DFT results

a-InGaZnO4 cooled at a rate of 270 × 10¹² K/s, O atom (bonded to 2 In and 2 Zn; 3.24 Å from the defect) at interstitial H (charge -1; as H on metal; nearest metals Ga at 1.5 Å, Zn at 2.5 Å, In at 2.6 Å, Zn at 2.9 Å and In at 3.3 Å) | r2SCAN (remark: not checked against measurements; a learned potential made the glass; usually not the lowest form at this charge; without the cell's charged background, about 0.2 eV higher per unit of positive charge; with the core hole its sign may differ) | initial-state O 1s binding-energy shift (relative to its element's mean in the defect-free film) -0.59 eV | initial-state O 1s binding-energy shift (relative to the same atom without the defect) -0.05 eV